Computed values

BaTa2O6 (P-31m), +1.6% biaxial strain in the (0001) plane
functional: PET-OMat-S (machine-learned potential)
volume: 16.4 Å³/atom

AcSBr (P4/nmm), -1.2% uniaxial strain along [001]
functional: r²SCAN
mean transverse strain: 0.252 %

Ba<sub>3</sub>PtO<sub>4</sub> (I4/mmm)
functional: optB88-vdW
remark: without LO-TO splitting
highest zone-center phonon frequency: 602 cm-1

MoAl<sub>3</sub>Cu<sub>2</sub> (P4/mmm)
functional: HSE
formation energy: -0.11 eV/atom

Co<sub>5</sub>Ni (P4/mmm)
functional: HSE
remark: doubtful: the run may have ended in a false, metastable or unconverged electronic or spin state; without LO-TO splitting
highest zone-center phonon frequency: 305 cm-1

AlPO<sub>2</sub>S<sub>2</sub> (P1)
functional: HSE
calculated band gap: 4.66 eV

Ge4I3Br5 (Cm)
functional: SCAN0
calculated band gap: 3.51 eV

TaAlSeCl<sub>4</sub> (C2)
functional: r²SCAN
formation energy: -1.08 eV/atom

ordered Mg<sub>0.5</sub>Zn<sub>0.5</sub>S<sub>0.5</sub>Se<sub>0.5</sub> (R3m), -0.8% equibiaxial strain in (10-10)
functional: TASK
calculated band gap: 3.64 eV

Ca2HfTiSb4 (P2/m)
functional: GGA-PBEsol
remark: without LO-TO splitting
highest zone-center phonon frequency: 213 cm-1

In<sub>4</sub>Ga<sub>2</sub>As<sub>3</sub>Sb<sub>3</sub> (P3m1)
functional: r2SCAN+SOC
volume: 29.9 Å³/atom

Rb<sub>2</sub>MgI<sub>4</sub> (I4/mmm)
functional: BLYP
bulk modulus: 10 GPa

ordered Sn<sub>0.25</sub>Si<sub>0.75</sub> (Imm2)
functional: HSE
lowest optical phonon at the zone centre (negative if imaginary): 51.48 cm⁻¹

ordered In<sub>0.25</sub>Ga<sub>0.5</sub>Al<sub>0.25</sub>P (P-42m), +0.5% equibiaxial strain in (001)
functional: GGA-PBEsol
calculated smallest direct gap: 1.298 eV

beta-tellurium(VI) oxide, external pressure of 2 GPa
functional: LDA
calculated smallest direct gap: 1.783 eV

RaZrO<sub>3</sub> (Pm-3m)
functional: r2SCAN+D3(BJ)-ATM
volume: 15.2 Å³/atom

ordered GaAs<sub>0.2</sub>Sb<sub>0.8</sub> (I-4m2)
functional: PET-MAD-S 1.6 (machine-learned potential)
lowest optical phonon at the zone centre (negative if imaginary): 49.49 cm⁻¹
mean lattice thermal conductivity at 300 K: 22.41 W/(m K)
lattice thermal conductivity across the c axis at 300 K: 25.28 W/(m K)
mean lattice thermal conductivity at 300 K with a single isotope of each element: 22.80 W/(m K)

BeTe (F-43m)
functional: PET-OMAD-S (machine-learned potential)
formation energy: -0.35 eV/atom

SnGe (F-43m)
functional: r²SCAN
density of states within about 0.2 eV of the Fermi level: 0.015 states/eV per atom

Ba<sub>2</sub>VO<sub>4</sub> (I4/mmm)
functional: optB86b-vdW
volume: 14.7 Å³/atom

SrVO<sub>2</sub> (R-3m)
functional: HSE
remark: not the ground state
largest spin moment on one atom: 2.429 μB

MgAgS<sub>2</sub>O<sub>6</sub> (C2/m)
functional: HSE
density of states within about 0.4 eV of the Fermi level: 0.239 states/eV per atom

NbIrGe (P-6m2)
functional: HSE
elastic constant C13: 105.5 GPa
elastic constant C33: 453.9 GPa
elastic constant C44: 99.21 GPa
Poisson's ratio (Hill average): 0.310
longitudinal speed of sound in a polycrystal: 5.529 km/s
transverse speed of sound in a polycrystal: 2.899 km/s

ordered In<sub>0.5</sub>Ga<sub>0.5</sub>As<sub>0.5</sub>P<sub>0.5</sub> (P-4m2), ε_[001] = +1.5%, uniaxial
functional: HSE
lattice constant a: 4.064 Å
lattice constant c: 11.80 Å
density: 4.946 g/cm³
mean distance to the nearest neighbour: 2.483 Å
shortest distance from P to its first shell of neighbours: 2.419 Å
longest distance from P to its first shell of neighbours: 2.552 Å

BeZnS<sub>2</sub> (P-4m2)
functional: r²SCAN
lattice constant a: 3.610 Å
lattice constant c: 5.185 Å
density: 3.404 g/cm³
mean distance to the nearest neighbour: 2.184 Å
shortest distance from Be to its first shell of neighbours: 2.143 Å
longest distance from Be to its first shell of neighbours: 2.143 Å

BGa3Al4N8 (P3m1)
functional: PET-MAD-S 1.6 (machine-learned potential)
shear modulus (Hill average): 79.17 GPa
Young's modulus (Hill average): 210.3 GPa
elastic constant C11: 297.9 GPa
elastic constant C12: 195.6 GPa
elastic constant C13: 107.3 GPa
elastic constant C33: 423.4 GPa

TiMo<sub>2</sub>Ir (F-43m)
functional: r²SCAN
formation energy: -0.34 eV/atom

Hf3ZrN2 (Amm2), on the lattice of ZrTi3N2
functional: HSE
calculated band gap: 0.00 eV

Ti<sub>7</sub>NbC<sub>4</sub> (R3m)
functional: r2SCAN+SOC
density of states within about 0.4 eV of the Fermi level: 0.548 states/eV per atom

CaMgAu<sub>2</sub>In<sub>2</sub> (P-3m1), constrained to the SrMgAu<sub>2</sub>In<sub>2</sub> lattice
functional: GGA-PBEsol
density of states within about 0.2 eV of the Fermi level: 0.384 states/eV per atom

Cs<sub>2</sub>PbCl<sub>2</sub>At<sub>2</sub> (I4/mmm), +2% uniaxial deformation along [110], cell otherwise fixed
functional: BEEF-vdW
energy relative to the unstrained cell: 1.363 meV/atom
uniaxial stress, positive in tension: 0.484 GPa

HfS<sub>2</sub>BrCl (P1)
functional: rVV10
hole mass (harmonic mean over directions): 1.741 m_e
shear modulus (Hill average): 13.97 GPa
Young's modulus (Hill average): 35.40 GPa
highest zone-centre vibration of the computed cell: 512.5 cm⁻¹
energy of mixing from HfS2Br2 and HfS2Cl2 in the P-1 structure: 5.309 meV/atom
Poisson's ratio (Hill average): 0.267